Simulation summary

RPBE//r²SCAN+rVV10 gives the etch step ClF3(g) → ClF (near the surface, with no covalent bond to it) + 2 F (each on 1 Si) (ClF3 breaking its Cl-F bond) on clean Si(100)-p(2×2) surface with buckled dimers (lateral cell size: 1.18 nm²) (remark: not checked against measurements) a product energy relative to the separated reactants of -7.10 eV. DD-RSH-CAM gives W(C) in 4H-SiC (substitutional site 2b, coordination number 4 with Si ligands, mean bond length at the site 1.88 Å) (remark: spin-orbit coupling matters here, and is left out; less sure for a partly filled d or f shell) an acceptor ionization energy (0/-) of 3.09 eV and a (0/-) thermodynamic transition level below the conduction band edge of 0.25 eV. r²SCAN-D4//ωB97X-D3(BJ) predicts that gaseous MgI2 (name: magnesium diiodide) (remark: not checked against measurements) has a first adiabatic ionization energy of 9.42 eV, a vertical EA of 0.58 eV, an adiabatic electron affinity EA_ad of 1.40 eV and a vertical detachment energy (VDE) of the anion of 2.04 eV. DFT (PBEsol) predicts that a single Co adatom on one layer of pseudomorphic Ni on Ru(0001) (remark: it's partly embedded in the top layer; the added element's arrangement is assumed) has a shortest adatom–Ni bond length at the global-minimum site of 2.16 Å, a vertical distance above the outermost atom of the clean surface, at the minimum-energy site of 0.66 Å, a QTAIM (Bader) charge at the minimum-energy site of 0.10 e and an absolute Hirshfeld spin moment of the adatom at its most stable site of 1.78 μ_B. DFT-LDA gives antipolar o-Hf0.5Zr0.5O2 (Pbca) with 12.5% Y cation substitution compensated by 3.12% vacancies on the O sublattice (no applied stress, one SQS realization with cell contents Hf14Zr14Y4O62) (remark: not checked against measurements) an energy relative to the polar o-phase (Pca2_1) of -0.6 meV per formula unit. r²SCAN+rVV10 gives an isolated slab with 6 metal-atom layers built from bulk P42/nmc HfO2 in the (110) orientation (indexing cell 3.6 × 3.6 × 5.2 Å, surface cell 2×1, adsorbates: none, symmetry: constrained) (remark: not checked against measurements; keeps its phase only while its symmetry is held; the k-mesh can miss a band edge) a bulk-referenced electron affinity (average of the two surfaces) of 3.14 eV. RPBE//rev-vdW-DF2 predicts that BHBr(ads) → BBr(ads) + H(ads) on the W(110) surface (remark: not checked against measurements) has a surface reaction energy ΔE, each adsorbate in its own cell of -0.25 eV. HSE06 on r²SCAN geometries predicts that an O atom (bonded to 3 In and 1 Zn; 2.75 Å from the defect) at interstitial H (charge -1; as H on metal; nearest metals In at 1.9 Å, In at 1.9 Å, In at 2.1 Å, In at 3.0 Å and In at 3.2 Å) in amorphous In-Zn oxide (In:Zn = 5:1) (remark: such values missed their lab check; a learned potential made the glass; usually not the lowest form at this charge) has a ¹⁷O quadrupolar coupling constant C_Q of 2.86 MHz.